| formula | system | functional | remark | energy of the initial state relative to the neutral dangling bond alone and HF in the gas [eV] | energy of the final state relative to the neutral dangling bond alone and HF in the gas [eV] | reaction energy from separated reactants to separated products [eV] |
|---|---|---|---|---|---|---|
| gallium dangling bond back-bonded to three nitrogen atoms near the interface of SiO2 on polar GaN faces | 0.7 Å into the GaN from interface 1, the Ga face, (0001), of GaN against SiO2, total charge 0, reaction: among the atoms of Ga• + HF, a step that breaks N-Ga, Ga-F and O-H and forms Ga-H, Ga-F and Ga-O | HISS | one path at one site in one model; not checked against measurements | -1.35 | -0.07 | 0.56 |